Meep, on r2SCAN+U with the gap of HSE06 predicts that Ti2O2Te (space group P4_2/nmc) (gap: HSE06, wavelength: 225, period: 100, width: 30, height: 150) has a wire-grid extinction ratio at 225 nm of 54.9 dB and a wire-grid transmittance at 225 nm of 36 %.